Relaxed structures from a DFT study of these cases:
- an N dangling bond (backed by two Si and one Ga) with S in place of the N near the interface of Si3N4 on the polar faces of GaN
- an N dangling bond (backed by two Si and one Ga) near the interface of Si3N4 on the polar faces of GaN

They can include metastable forms and reference structures, such as a clean host or a free molecule. Learned potentials proposed many of the starting structures, and made any amorphous part.

A periodic cell (Ga75H20N145SSi50), relaxed in HSE06:
291
Lattice="11.4786 0 0 -0.4415 11.4701 0 -0.2932 -0.2245 23.9293" pbc="T T T"
H 7.244 10.298 0.023
N 10.161 1.233 0.449
N 0.028 6.63 0.542
N 9.182 4.405 0.685
N 6.995 1.966 0.814
N 3.84 2.717 0.837
N 0.762 3.567 0.837
N 6.132 4.983 0.761
N 2.167 8.857 0.83
N 10.538 9.636 0.786
N 4.304 11.091 0.777
N 1.686 0.433 0.857
N 3.056 5.777 0.879
N 8.305 7.358 0.928
N 5.265 8.079 0.895
N 7.418 10.403 1.01
Ga 8.739 2.501 1.253
Ga 10.135 7.841 1.349
Ga 9.231 10.972 1.316
Ga 6.53 0.271 1.447
Ga 3.377 0.904 1.449
Ga 0.404 1.682 1.359
Ga 5.691 3.175 1.406
Ga 10.95 4.875 1.413
Ga 4.753 6.261 1.413
Ga 1.781 7.03 1.362
Ga 0.841 10.182 1.387
Ga 2.583 4.084 1.465
Ga 7.845 5.562 1.455
Ga 3.917 9.338 1.487
Ga 6.999 8.615 1.558
N 0.356 1.742 3.335
N 8.799 2.505 3.268
N 10.968 4.831 3.333
N 1.693 7.087 3.347
N 10.108 7.844 3.31
N 9.221 10.936 3.296
N 6.534 0.194 3.399
N 3.478 0.948 3.399
N 5.654 3.261 3.366
N 2.571 3.999 3.406
N 7.875 5.547 3.374
N 4.817 6.314 3.383
N 3.911 9.362 3.406
N 0.816 10.12 3.36
N 7.003 8.61 3.461
Ga 7.012 1.996 3.949
Ga 1.685 0.45 3.975
Ga 10.093 1.236 3.986
Ga 3.903 2.733 4.025
Ga 0.804 3.51 3.992
Ga 9.213 4.268 3.976
Ga 6.104 5.028 4.018
Ga 3.026 5.804 3.976
Ga -0.049 6.598 4.01
Ga 8.352 7.331 4.009
Ga 2.125 8.858 4.014
Ga 10.532 9.644 3.97
Ga 7.456 10.425 4.001
Ga 4.344 11.155 4.049
Ga 5.228 8.081 4.051
N 1.694 0.455 5.947
N 7.007 1.986 5.92
N 0.812 3.51 5.947
N 9.217 4.273 5.926
N 3.025 5.801 5.943
N 8.345 7.336 5.947
N 10.532 9.641 5.929
N 10.095 1.221 5.95
N 3.905 2.74 5.976
N 6.117 5.029 5.96
N -0.06 6.575 5.955
N 5.226 8.09 5.984
N 2.136 8.868 5.961
N 7.454 10.409 5.953
N 4.342 11.155 5.992
Ga 6.558 0.209 6.583
Ga 3.449 0.962 6.616
Ga 0.388 1.729 6.606
Ga 8.761 2.493 6.571
Ga 5.676 3.24 6.59
Ga 2.58 4.021 6.594
Ga 10.981 4.783 6.586
Ga 7.887 5.547 6.561
Ga 4.786 6.295 6.596
Ga 1.716 7.08 6.588
Ga 10.105 7.866 6.583
Ga 7.005 8.614 6.56
Ga 3.898 9.367 6.607
Ga 0.819 10.148 6.6
Ga 9.218 10.906 6.595
N 6.543 0.197 8.541
N 8.755 2.499 8.521
N 5.672 3.232 8.543
N 10.993 4.781 8.539
N 7.884 5.557 8.499
N 4.791 6.281 8.543
N 1.721 7.083 8.532
N 10.112 7.882 8.528
N 6.996 8.609 8.499
N 3.899 9.352 8.548
N 3.45 0.962 8.573
N 0.404 1.725 8.575
N 2.582 4.016 8.553
N 0.835 10.144 8.566
N 9.219 10.901 8.558
Ga 10.095 1.241 9.145
Ga 9.207 4.294 9.133
Ga -0.048 6.588 9.133
Ga 8.337 7.346 9.111
Ga 5.236 8.073 9.135
Ga 7.426 10.384 9.138
Ga 6.997 1.972 9.187
Ga 3.901 2.747 9.211
Ga 0.839 3.51 9.232
Ga 6.132 5.012 9.157
Ga 3.017 5.795 9.198
Ga 2.141 8.854 9.217
Ga 10.569 9.651 9.225
Ga 4.323 11.137 9.173
Ga 1.711 0.435 9.271
N 8.347 7.368 11.028
N 10.08 1.255 11.077
N 9.202 4.326 11.061
N 6.147 4.978 11.11
N 3.009 5.798 11.144
N -0.052 6.62 11.054
N 5.247 8.037 11.073
N 7.409 10.375 11.095
N 4.287 11.087 11.112
N 7 1.951 11.161
N 3.9 2.753 11.169
N 0.835 3.525 11.228
N 2.152 8.828 11.178
N 10.592 9.699 11.23
N 1.723 0.42 11.26
Ga 9.168 10.951 11.617
Ga 6.489 0.148 11.726
Ga 8.782 2.543 11.715
Ga 10.965 4.858 11.656
Ga 7.877 5.617 11.721
Ga 4.801 6.244 11.707
Ga 10.098 7.881 11.717
Ga 7 8.576 11.695
Ga 3.937 9.274 11.749
Ga 0.357 1.71 11.832
Ga 5.671 3.212 11.773
Ga 1.679 7.047 11.819
Ga 3.498 0.959 11.851
Ga 2.606 4.049 11.921
Ga 0.935 10.097 12.006
H 0.193 1.538 13.372
H 3.769 1.147 13.454
N 6.034 0.006 13.556
N 8.925 2.975 13.568
N 10.801 5.205 13.592
N 8.089 5.795 13.638
N 5.012 6.09 13.603
N 9.998 7.822 13.616
N 6.972 8.278 13.589
N 1.399 7.138 13.741
N 4.054 8.671 13.745
N 2.938 4.274 13.802
N 5.557 3.13 13.869
S 8.819 11.257 13.922
H -0.018 4.539 14.021
N 1.556 9.821 13.984
H 6.527 3.37 14.096
Si 9.159 4.597 14.084
H 4.265 9.607 14.123
Si 8.403 7.44 14.151
Si 5.492 7.598 14.196
Si -0.22 6.848 14.266
Si 4.54 4.643 14.36
H 0.444 2.646 14.485
Si 2.378 8.344 14.49
Si 5.52 1.339 14.573
Si 6.855 11.165 14.653
Si 8.794 1.815 14.803
N 0.545 3.403 15.163
N 7.216 1.37 15.288
Si 2.169 3.909 15.275
Si 0.898 10.601 15.296
N 1.493 0.818 15.522
N 9.205 4.321 15.749
N 3.359 2.734 15.848
N 10.71 10.616 15.776
N 4.622 0.453 15.925
N 5.695 7.629 15.909
N 8.47 7.886 15.86
N 6.512 10.16 15.949
N 10.084 1.855 15.977
N -0.393 6.802 16.018
N 4.689 4.824 16.092
Si 10.624 3.47 16.195
N 2.806 8.043 16.179
Si -0.128 0.78 16.319
Si 2.99 1.177 16.298
H 9.015 5.092 16.375
N 1.941 5.256 16.405
Si 7.026 8.588 16.447
Si 9.81 7.612 16.907
Si 4.378 7.917 16.903
N 1.348 10.067 16.945
Si 4.519 3.334 16.988
Si 5.235 10.858 16.95
H 6.387 2.029 17.062
Si 3.435 5.391 17.208
Si 0.489 5.764 17.161
Si -0.302 10.204 17.371
N 11.067 4.232 17.628
Si 2.53 9.151 17.633
N 4.254 9.551 17.563
N 5.674 2.347 17.721
H 6.811 6.058 17.847
N 2.576 1.368 17.942
N 10.343 8.912 17.976
N -0.125 0.326 18.056
N 9.399 6.451 18.092
N 4.056 6.693 18.107
N 6.837 0.118 18.183
N 3.49 4.003 18.208
N 7.092 8.768 18.16
H 2.026 0.631 18.354
N 0.609 6.747 18.598
H 8.725 2.155 18.74
Si 7.933 6.003 18.8
Si 7.366 10.362 18.886
Si 2.666 2.735 18.952
N 9.651 2.217 19.148
Si 10.063 3.897 19.065
Si 5.898 1.278 19.158
N 8.356 4.435 19.339
Si 10.364 0.689 19.447
Si 10.567 6.524 19.379
N 2.109 8.84 19.359
N 8.973 10.675 19.515
Si 6.501 8.125 19.723
Si 10.107 9.3 19.663
Si 4.274 6.276 19.828
N 4.974 -0.066 19.958
N 1.295 3.033 19.979
Si 1.602 7.261 19.953
N 3.812 2.296 20.129
N 10.928 4.989 20.087
N 5.426 4.904 20.18
N 2.565 5.858 20.282
N 7.496 6.86 20.255
N 9.894 7.773 20.335
N 4.894 7.923 20.274
N 6.635 9.753 20.321
N 6.398 2.485 20.362
Si 7.108 4.053 20.436
N 2.139 0.318 20.516
Si 1.123 4.661 20.621
N -0.027 9.888 20.617
Si 1.718 10.062 20.593
Si 3.771 0.734 20.805
Si 4.896 3.365 20.76
Si 4.782 9.74 20.805
Si 1.131 1.6 21.063
H -0.38 10.705 21.129
N 10.992 0.932 21.159
Si 8.687 7.37 21.478
H 0.154 8.222 21.512
N 0.695 7.359 21.561
N 3.142 9.887 21.679
Si 7.262 10.093 21.918
N 8.37 0.279 22.16
N 7.363 4.302 22.174
N 0.77 4.829 22.329
N 8.194 8.74 22.328
N 4.519 3.633 22.417
N 9.54 6.024 22.369
N 5.532 10.15 22.403
H 7.568 0.819 22.499
N 4.076 0.94 22.478
Si 9.807 1.256 22.515
N 1.678 2.304 22.544
N 10.121 3.031 22.53
H 5.491 6.118 22.564
Si -0.173 6.232 22.647
Si 8.968 4.394 22.84
Si 5.787 4.72 22.94
Si 3.428 2.407 23.046
Si 0.378 3.351 23.045
Si 4.055 10.83 22.958
H 1.93 8.633 23.74
H 10.173 9.395 23.697
H 7.962 7.292 23.849
H 5.013 7.906 23.807

A periodic cell (Ga75H20N145SSi50), relaxed in HSE06:
291
Lattice="11.4786 0 0 -0.4415 11.4701 0 -0.2932 -0.2245 23.9293" pbc="T T T"
H 7.248 10.293 0.022
N 10.162 1.232 0.449
N 0.028 6.629 0.54
N 9.182 4.403 0.684
N 6.995 1.965 0.811
N 3.84 2.716 0.838
N 0.763 3.566 0.835
N 6.133 4.981 0.762
N 2.168 8.855 0.829
N 10.54 9.635 0.785
N 4.305 11.09 0.777
N 1.688 0.432 0.853
N 3.057 5.775 0.877
N 8.306 7.356 0.928
N 5.266 8.077 0.894
N 7.419 10.4 1.009
Ga 8.74 2.498 1.254
Ga 10.135 7.839 1.349
Ga 9.233 10.969 1.317
Ga 6.532 0.27 1.446
Ga 3.377 0.903 1.45
Ga 0.406 1.68 1.359
Ga 5.693 3.173 1.406
Ga 10.951 4.874 1.413
Ga 4.753 6.261 1.415
Ga 1.782 7.028 1.362
Ga 0.843 10.181 1.387
Ga 2.584 4.084 1.465
Ga 7.846 5.561 1.456
Ga 3.918 9.337 1.487
Ga 6.999 8.612 1.559
N 0.358 1.74 3.334
N 8.8 2.502 3.267
N 10.969 4.829 3.332
N 1.694 7.085 3.347
N 10.109 7.841 3.308
N 9.223 10.934 3.294
N 6.535 0.192 3.397
N 3.48 0.946 3.398
N 5.656 3.259 3.365
N 2.573 3.998 3.406
N 7.877 5.545 3.374
N 4.818 6.312 3.383
N 3.912 9.36 3.405
N 0.819 10.118 3.358
N 7.004 8.607 3.461
Ga 7.014 1.994 3.95
Ga 1.687 0.448 3.976
Ga 10.095 1.234 3.985
Ga 3.904 2.73 4.025
Ga 0.805 3.507 3.992
Ga 9.214 4.265 3.976
Ga 6.105 5.026 4.018
Ga 3.027 5.803 3.978
Ga -0.048 6.596 4.011
Ga 8.354 7.329 4.01
Ga 2.127 8.856 4.015
Ga 10.535 9.641 3.97
Ga 7.458 10.423 4
Ga 4.345 11.153 4.049
Ga 5.23 8.079 4.053
N 1.697 0.451 5.946
N 10.098 1.218 5.947
N 7.009 1.984 5.919
N 0.814 3.507 5.946
N 9.219 4.27 5.925
N 3.026 5.799 5.943
N 8.347 7.333 5.948
N 10.535 9.637 5.927
N 7.456 10.406 5.949
N 3.907 2.736 5.976
N 6.119 5.027 5.959
N -0.059 6.572 5.955
N 5.227 8.088 5.985
N 2.139 8.865 5.962
N 4.344 11.152 5.99
Ga 6.56 0.205 6.582
Ga 3.452 0.957 6.618
Ga 0.39 1.725 6.605
Ga 8.764 2.489 6.572
Ga 5.678 3.238 6.589
Ga 2.582 4.018 6.594
Ga 10.983 4.78 6.586
Ga 7.889 5.544 6.562
Ga 4.788 6.293 6.596
Ga 1.717 7.078 6.589
Ga 10.108 7.863 6.586
Ga 7.007 8.612 6.561
Ga 3.9 9.366 6.61
Ga 0.82 10.145 6.601
Ga 9.22 10.902 6.592
N 6.545 0.193 8.537
N 8.76 2.494 8.52
N 5.672 3.231 8.541
N 10.995 4.778 8.539
N 7.886 5.553 8.499
N 4.793 6.279 8.543
N 1.723 7.08 8.533
N 10.115 7.878 8.531
N 7 8.606 8.499
N 9.22 10.895 8.548
N 3.456 0.956 8.575
N 0.408 1.721 8.571
N 2.584 4.013 8.552
N 3.901 9.351 8.551
N 0.836 10.14 8.566
Ga 10.099 1.228 9.144
Ga 9.209 4.289 9.134
Ga -0.046 6.585 9.136
Ga 8.34 7.343 9.113
Ga 5.24 8.072 9.136
Ga 7.431 10.384 9.141
Ga 7 1.968 9.179
Ga 3.902 2.742 9.209
Ga 0.841 3.505 9.228
Ga 6.134 5.01 9.156
Ga 3.02 5.792 9.197
Ga 2.143 8.851 9.218
Ga 10.567 9.652 9.231
Ga 4.331 11.135 9.184
Ga 1.714 0.431 9.271
N 8.351 7.362 11.03
N 10.09 1.234 11.066
N 6.998 1.951 11.145
N 9.203 4.32 11.065
N 6.149 4.978 11.112
N 3.012 5.794 11.144
N -0.048 6.611 11.061
N 5.25 8.035 11.072
N 7.405 10.373 11.088
N 4.298 11.086 11.129
N 3.899 2.749 11.166
N 0.837 3.521 11.224
N 2.155 8.823 11.18
N 10.592 9.695 11.228
N 1.728 0.414 11.258
Ga 10.968 4.848 11.645
Ga 6.503 0.152 11.74
Ga 8.787 2.508 11.698
Ga 7.878 5.615 11.721
Ga 4.804 6.245 11.705
Ga 10.102 7.882 11.713
Ga 7.004 8.581 11.693
Ga 3.94 9.271 11.747
Ga 9.156 10.941 11.677
Ga 0.355 1.701 11.828
Ga 5.672 3.208 11.761
Ga 1.683 7.043 11.819
Ga 3.499 0.954 11.857
Ga 2.607 4.044 11.914
Ga 0.931 10.092 12
H 0.224 1.561 13.371
H 3.761 1.142 13.455
N 8.92 2.973 13.515
N 6.111 0.092 13.582
N 10.807 5.194 13.618
N 5.009 6.098 13.605
N 10.009 7.81 13.611
N 6.979 8.26 13.577
N 8.098 5.795 13.663
N 1.407 7.13 13.746
N 4.066 8.679 13.744
N 2.931 4.282 13.799
N 5.544 3.152 13.86
S 8.874 11.254 13.915
H -0.006 4.524 14.027
Si 9.173 4.586 14.017
N 1.569 9.812 13.985
H 6.514 3.406 14.062
H 4.274 9.61 14.131
Si 8.413 7.453 14.153
Si 5.504 7.605 14.19
Si -0.213 6.852 14.268
Si 4.532 4.655 14.354
H 0.455 2.624 14.486
Si 2.394 8.34 14.489
Si 5.532 1.375 14.591
Si 6.958 11.277 14.67
Si 8.716 2.186 15.021
N 0.553 3.389 15.16
Si 2.175 3.913 15.273
Si 0.913 10.579 15.302
N 7.215 1.468 15.362
N 1.489 0.8 15.526
N 9.092 4.021 15.681
N 3.354 2.733 15.846
N 10.731 10.562 15.796
N 4.626 0.467 15.926
N 5.716 7.657 15.901
N 8.477 7.906 15.856
N 6.549 10.217 15.933
N 10.107 1.818 16.026
N -0.411 6.788 16.015
N 4.679 4.828 16.09
Si 10.683 3.408 16.224
N 2.824 8.034 16.179
Si -0.131 0.724 16.321
Si 2.986 1.175 16.297
H 8.626 4.596 16.371
N 1.931 5.254 16.406
Si 7.041 8.636 16.427
Si 9.8 7.608 16.909
Si 4.4 7.92 16.898
Si 5.252 10.872 16.935
Si 4.507 3.338 16.992
N 1.379 10.062 16.955
H 6.366 2.03 17.068
Si 3.428 5.402 17.207
Si 0.482 5.775 17.157
Si -0.27 10.175 17.391
N 11.03 4.26 17.61
Si 2.559 9.147 17.639
N 4.277 9.556 17.554
N 5.661 2.357 17.733
H 6.815 6.055 17.84
N 2.57 1.375 17.94
N 10.356 8.893 17.991
N -0.108 0.299 18.067
N 9.397 6.449 18.096
N 4.065 6.698 18.105
N 6.84 0.132 18.189
N 3.479 4.011 18.208
N 7.097 8.784 18.15
H 2.016 0.64 18.351
N 0.611 6.744 18.598
H 8.704 2.149 18.832
Si 7.932 6.007 18.801
Si 7.367 10.372 18.885
Si 2.662 2.739 18.952
N 9.666 2.215 19.144
Si 10.054 3.899 19.072
Si 5.893 1.281 19.161
N 8.346 4.429 19.33
Si 10.375 0.68 19.448
Si 10.566 6.53 19.379
N 2.119 8.837 19.362
N 8.974 10.675 19.518
Si 6.502 8.134 19.712
Si 10.106 9.298 19.67
Si 4.277 6.28 19.827
N 4.97 -0.064 19.958
N 1.285 3.033 19.974
Si 1.605 7.261 19.955
N 3.806 2.3 20.132
N 10.926 4.99 20.081
N 5.425 4.905 20.178
N 7.492 6.863 20.25
N 2.568 5.858 20.281
N 9.892 7.773 20.342
N 4.897 7.928 20.27
N 6.635 9.758 20.319
N 6.394 2.486 20.366
Si 7.1 4.056 20.438
N 2.138 0.317 20.515
Si 1.12 4.66 20.62
N -0.023 9.883 20.62
Si 1.722 10.061 20.595
Si 3.769 0.736 20.806
Si 4.892 3.367 20.763
Si 4.782 9.742 20.805
Si 1.131 1.599 21.064
H -0.375 10.698 21.136
N 10.995 0.925 21.163
Si 8.682 7.369 21.48
H 0.157 8.221 21.511
N 0.695 7.357 21.558
N 3.143 9.887 21.68
Si 7.26 10.094 21.917
N 8.37 0.279 22.16
N 7.363 4.305 22.173
N 0.767 4.828 22.326
N 8.189 8.739 22.328
N 4.518 3.636 22.419
N 9.538 6.022 22.368
N 5.532 10.152 22.402
H 7.57 0.817 22.509
N 4.076 0.941 22.478
Si 9.808 1.254 22.518
N 1.679 2.306 22.541
N 10.121 3.03 22.528
H 5.492 6.118 22.565
Si -0.175 6.232 22.648
Si 8.968 4.391 22.841
Si 5.787 4.721 22.943
Si 3.428 2.407 23.048
Si 0.378 3.35 23.045
Si 4.055 10.831 22.959
H 1.931 8.631 23.739
H 10.176 9.394 23.696
H 7.961 7.29 23.849
H 5.014 7.904 23.806
